B3LYP-D4/C-PCM gives wet-chemical Ge-H bond oxidation by aqueous H₂O₂ in a Ge(SiH₃)(OH)₂-H cluster representing SiGe (extra explicit H2O: 3, etchant: 1 mol/L, reaction type: multistep oxidation) (remark: this method missed its lab check; ωB97M-V's barriers for Ge and SiGe are far above those from measured etch rates) a Gibbs energy rise at 25 °C (between the two points that set ωB97M-V's barrier) of 130.5 kJ/mol.
HSE gives the As-vacancy pair (As_Si–V_Si) in alpha-quartz O₂Si (most stable configuration of each charge state) (remark: depends on the cell's size; the supercell may bias an open shell's anisotropy; not checked against measurements) a change in formation energy at a hydrostatic volume change of -1.5% (charge +1, Fermi level at the valence band top) of -80 meV, a change in formation energy at a hydrostatic volume change of +1.5% (charge +1, Fermi level at the valence band top) of 121 meV, a change in formation energy at -2% biaxial strain in the (001) plane (charge +1, Fermi level at the valence band top) of 42 meV, a change in formation energy at +2% biaxial strain in the (001) plane (charge +1, Fermi level at the valence band top) of 174 meV, a change in formation energy at -1% strain under uniaxial stress along [100] in the most favourable orientation (charge +1, Fermi level at the valence band top) of -60 meV and a change in formation energy at +1% strain under uniaxial stress along [100] in the most favourable orientation (charge +1, Fermi level at the valence band top) of -32 meV.
PBEsol on rescaled r2SCAN geometries predicts that an extra Cl atom in amorphous W36Si14N50 (in one cell, at the most stable site, with nearby atoms W 2.51, N 2.67, N 2.69, W 2.72, N 2.82 Å away, without zero-point energy) (remark: not checked against measurements; a cell of the glass isn't fully settled; a learned potential made the glass) has a solution energy at the most stable site (per atom, from Cl2 gas) of -1.16 eV.
HSE gives copper interstitial near the heterointerface of an amorphous HfO₂ film on amorphous In₃GaZn₂O₈ (host: amorphous In₃GaZn₂O₈, depth from interface 2: 0.5 Å, coordination at charge +3: 4 O + 1 Zn, at charge +1: 2 O + 1 Zn) (remark: one site in one model; the glass itself may hold the carrier; includes a wider rearrangement of the stack; not converged with the cell's size) a transition level above valence band of amorphous In3GaZn2O8 (+3/+2) of 0.51 eV, a transition level below conduction band of amorphous In3GaZn2O8 (+3/+2) of 1.75 eV, a transition level above valence band of amorphous HfO2 (+3/+2) of 0.49 eV and a transition level below conduction band of amorphous HfO2 (+3/+2) of 5.06 eV.
GGA-PBEsol predicts that Zr diffusion along the Σ5 (210)[001] symmetric tilt grain boundary in fcc Rh (remark: the same calculation in r2SCAN missed its lab check) has an activation energy including any defect formation (along [001]) of 2.45 eV, an activation energy including any defect formation (along [1-20]) of 2.82 eV, an activation energy in the easiest direction minus the bulk's of -1.35 eV and an activation energy in the easiest direction minus the bulk's, plus the segregation energy of -2.07 eV.
HSE gives H interstitial near the HfSiO₄–Si(001) interface (0.2 Å into the amorphous HfSiO4 from interface 1, the upper (001) face of Si against HfSiO4, bonded to 1 Hf + 1 Si at charge +1, bonded to 1 Si at charge -1, Fermi level at the VBM of Si, against H2 molecules) (remark: one site in one model; its rebonding leaves an atom further out short of a bond; not checked against measurements) a formation energy (charge 0) of 1.14 eV.
HSE06+rVV10 on r2SCAN+rVV10 geometries predicts that one Cr atom on free-standing pristine monolayer 1H-MoS2, at 2% biaxial tension (remark: the same calculation in r2SCAN+rVV10 missed its lab check) has a binding energy (at its deepest site, against the free atom, positive if bound) of 1.50 eV and an energy relative to the free atom (at the transition state for passing through) of 1.20 eV.
r2SCAN ΔSCF on r2SCAN+rVV10 geometries predicts that a Zn atom (in C2H5Zn; bonded to C, and to 3 Pt of the surface) of the adsorbed product of the step ZnEt2 → ZnEt* + Et* on adsorbate-free Pt (111) facet (adsorption density 0.94 nm⁻²) (remark: not checked against measurements; the program warned about the relaxation's electronic state; the product may have lower forms) has a core-level Zn 2p3/2 binding-energy shift (relative to Zn bonded to 2 C in gaseous ZnEt2, after adding the adsorbate-free surface's work function) of -2.01 eV, an initial-state part of the Zn 2p3/2 shift (relative to Zn bonded to 2 C in gaseous ZnEt2, after adding the adsorbate-free surface's work function) of 0.93 eV and a final-state (screening) part of the Zn 2p3/2 shift (relative to Zn bonded to 2 C in gaseous ZnEt2, after adding the adsorbate-free surface's work function) of -2.94 eV.